First-principles data

1. Pd5Hg2Pb (space group P4/mmm): r2SCAN meta-GGA volume 17.2 Å³ per atom